First-principles data

Within DFT-PBEsol, Y$_3$Sc$_5$C$_2$N$_2$S$_4$ (Cm) is found to have an enthalpy of formation of -1.70 eV/atom.
Within DFT-r2SCAN, a neutral Na vacancy in NaMg2AlS4 (I-42m) (64-atom cell) is found to have an average outward displacement of the defect's nearest neighbors of -0.086 Å and a largest displacement magnitude among host-lattice atoms of 0.105 Å.
Within HISS, Ta$_2$CN (110) (Cmc2$_1$) (film 12.4 angstroms in thickness) is found to have an E$_{vac}$ − E$_F$ of 2.80 eV.
ordered Cs$_{0.2}$K$_{0.8}$H (C2/m) was studied in DFT-r2SCAN, where its theoretical direct gap E$_g$,dir equals 3.370 eV.
Within DFT-HSE06, CaAg$_2$GeSi (I4mm) (remark: doubtful: it includes the strain energy of another functional's geometry) is found to have an enthalpy of formation of -0.26 eV/atom.
Within SG4, the (11-20) surface of In2AlNAs2 (P3m1) (5.9 Å film) (remark: doubtful: it includes the strain energy of another functional's geometry) is found to have a specific surface energy of 0.61 J/m^2.
The neutral Ir vacancy in Mg$_2$NbIr (F-43m) (supercell size: 64 atoms, reference: pure elements) was studied in PET-OMAD-S (machine-learned potential), where its formation energy E$_f$ equals 4.38 eV.
Te substituting for Sb in In5AsSb4 (I-4) (1 in 12) was studied in GAM, where its theoretical electronic gap between occupied and empty levels equals 0.000 eV.
Within HISS, CaYS2 (P63/mmc) is found to have a near-Fermi-level density of states (DOS, window half-width ≈ 0.4 eV) of 0.295 states/eV per atom.
Within DFT-PBEsol, ZrFe$_2$Al (Immm) is found to have a magnetization M of 0.21 μ_B/atom.
Within DFT-HSE06, a Cd dopant on a Zn site in LN-type ZnSnO$_3$ (sublattice concentration 1/8) is found to have a theoretical widest DOS gap near the Fermi level E$_F$ of 2.957 eV and a theoretical electronic gap between occupied and empty levels of 2.957 eV. As measured, undoped ZnSnO3 (R3c) has a band gap of 3.4 eV.
Within HSE12, La$_2$PtAl (11-20) (R3m) (film 6.8 angstroms in thickness) is found to have an E$_{vac}$ − E$_F$ of 3.22 eV.
Co$_5$CuGa$_4$ (P4/mmm) was studied in DFT-PBEsol, where its lattice parameter a equals 2.841 Å, its length of lattice vector c equals 14.01 Å, its density ρ equals 9.353 g/cc, its mean nearest-neighbour distance equals 2.432 Å and its minimum nearest-neighbour distance equals 2.410 Å.
The neutral Se vacancy (site 4 of 7) in CdZn$_6$Se$_7$ (R3m) (supercell size: 42 atoms, reference: pure elements) was studied in DFT (LDA) (remark: doubtful: it includes the strain energy of another functional's geometry), where its formation energy E$_f$ equals 3.76 eV.
Sc$_5$ZrRh$_4$ (110) (P4/mmm) (film 6.8 angstroms in thickness) was studied in DFT-HSE06, where its theoretical energy band gap equals 0.00 eV.
Neutral antisite Rh on the Pd sublattice in RhPdO$_2$ delafossite (supercell size: 28 atoms, reference: pure elements) was studied in DFT-r2SCAN, where its formation energy E$_f$ equals 0.46 eV.
Within HISS, a P dopant on a B site in Ni$_3$Zn$_2$B (C2/m) (sublattice concentration 1/6) is found to have a near-Fermi-level density of states (DOS, window half-width ≈ 0.4 eV) of 0.271 states/eV per atom.
The neutral Se vacancy in ScSe (P6$_3$/mmc) (supercell of 36 atoms, under scandium-rich conditions) was studied in DFT-PBEsol, where its formation energy E$_f$ equals 1.09 eV.
Within DFT-HSE06, Ta$_2$N (10-11) (P-31m) (film 13.4 angstroms in thickness) is found to have a near-Fermi-level density of states (DOS, window half-width ≈ 0.2 eV) of 0.359 states/eV per atom.
Within DFT-HSE06, CdHfO$_3$ (R-3) is found to have an onset energy of strong light absorption (abs. coeff. 10/μm) of 5.607 eV, an optical reflectance for 589 nm light of 10.23 %, a refractive index at 589 nm of 1.940, an imaginary refractive index (589 nm) of 0.000, a refractive index at 193 nm of 2.413 and an imaginary refractive index (193 nm) of 0.330.
Within DFT-PBEsol, Na$_5$RuO$_4$ (C2/m) is found to have an average volume per atom of 14.3 Å3/atom.
A Ge dopant on a Si site (next to 1 Ni, 1 Si and 7 Zr) in Zr$_3$NiSi$_3$ (C2/m) (with 8.33% germanium) was studied in DFT-HSE06, where its near-Fermi-level density of states (DOS, window half-width ≈ 0.4 eV) equals 0.349 states/eV per atom.
A Fe dopant on a Cu site in wurtzite-stannite Cu$_2$HgSiS$_4$ (sublattice concentration 1/8) was studied in DFT-HSE06 (remark: doubtful: it includes the strain energy of another functional's geometry), where its ΔE$_{sub}$ equals 0.45 eV.
Ba$_2$PtAl (11-20) (R3m) (film 8.9 angstroms in thickness) was studied in HSEsol (remark: doubtful: it includes the strain energy of another functional's geometry), where its specific surface energy equals 0.50 J/m^2.
Within DFT-r2SCAN, Sc$_2$Ir$_3$Ga (10-10) (P-3m1) (film 3.8 angstroms in thickness) is found to have an E$_{vac}$ − E$_F$ of 3.08 eV.
Within r²SCAN+D3(BJ)-ATM, a neutral In vacancy (site 2 of 5) in In5Al3P7As (R3m) (64-atom cell, from the pure elements) is found to have a formation energy E$_f$ of 4.51 eV.
Within HISS, a N dopant on a S site in TiS (P-6m2) (sublattice concentration 1/18) is found to have a near-Fermi-level density of states (DOS, window half-width ≈ 0.4 eV) of 0.163 states/eV per atom.
Within DFT-PBEsol, Co3RuAg6Cu6 (Pm) is found to have a density ρ of 10.10 g/cc, a mean nearest-neighbour distance of 2.600 Å, a lattice parameter a of 4.638 Å, a cell parameter along the b axis of 2.657 Å, a length of lattice vector c of 17.50 Å and a conventional unit cell angle β of 95.05 °.
Within DFT-PBEsol, CsNa$_2$TaSe$_4$ (I-42m) is found to have an average volume per atom of 32.3 Å3/atom.
Within DFT-r2SCAN, ordered ZrTa$_2$MoSi$_{0.5}$Ge$_{1.5}$ (C2) is found to have a theoretical energy band gap of 0.00 eV.
LaCN$_2$F (110) (P2$_1$/m) (film 9.4 angstroms in thickness) was studied in HISS, where its theoretical energy band gap equals 4.85 eV.
Within DFT-r2SCAN, CaRh$_2$Si$_2$ (I4/mmm) is found to have an enthalpy of formation of -1.04 eV/atom.